formula; space group; functional; remark; top zone-centre optical mode [1/cm]
Pd3MgCu2; P-3m1, trigonal; MACE-MPA-0 (machine-learned potential); without LO-TO splitting; 294